Computed values

compound	space group	method	result	measured
AgAsSe	P-3m1	r²SCAN+rVV10	atomic volume 24.7 Å3/atom	-
Mg2ZnAs2	P3m1	HSE	computed VBM–CBM gap 1.09 eV	-
Ba3Ge2C6H3	#160	GGA-PBEsol	crystal density 4.74 g/cm³; density of states at the Fermi level 0.16 per eV per atom	-
Ru4ScYB4	#22	r²SCAN	crystal density 6.96 g/cm³; ΔE vs. competing phases 96 meV per atom; cohesive energy 6.38 eV atom⁻¹; density of states at the Fermi level 0.25 per eV per atom	-
CsZnAlF6	Imma	r²SCAN, of the electrons alone, at long wavelengths	real part of the refractive index 1.470; n_max − n_min 0.004	-
ReNaO3	#221	r²SCAN	crystal density 7.54 g/cm³; ΔE vs. competing phases 19 meV per atom; cohesive energy 5.28 eV atom⁻¹; density of states at the Fermi level 0.30 per eV per atom	-
Rb4BaSb2	R-3m	r²SCAN+rVV10	crystal density 3.87 g/cm³; ΔE vs. competing phases 105 meV per atom; cohesive energy 2.22 eV atom⁻¹	-
PdLi2Br6	#162	r²SCAN+rVV10	crystal density 4.38 g/cm³; ΔE vs. competing phases -20 meV per atom; cohesive energy 2.79 eV atom⁻¹	-
CuMgGe	#129	r²SCAN	electrical resistivity at 300 K 9.0 μΩ-cm	-
Sc5Zr3In4N4	P3m1	r²SCAN, from the Fermi surface	direction-averaged plasma frequency 3.71 eV	-
NiCaF6	#148	r²SCAN+U	atomic volume 11.0 Å3/atom	-
SnBrF3	#107	rev-vdW-DF2	atomic volume 21.6 Å3/atom	-
NaAlSe2	Fdd2	r²SCAN+rVV10	computed direct band gap 3.27 eV	-
BiTe2Br4	P-1	r²SCAN+rVV10, averaged at 300 K	avg. mh* 4.12 m0	-
gallium(III) oxide (Ga2O3)	#9	HSE	computed direct band gap 4.48 eV	Ga2O3 (β, C2/m): smallest direct gap 4.9 eV (ARPES)
BiSbAsF9	#5	r²SCAN, an upper bound	polar well depth 61.4 meV per atom; polarization switching barrier 61.4 meV per atom	-